Calculated properties

DFT-r2SCAN run on HfIr3, slab model of the (111) surface, around 9 Å in thickness finished: work function = 4.80 eV
DFT-PBE run on TiMo (0 1 0) (space group Cmmm), film 4.7 angstroms in thickness finished: mean distance to the nearest neighbour = 2.639 Å, distance between the film's outermost nuclei = 2.237 Å, shortest distance between two atoms = 2.602 Å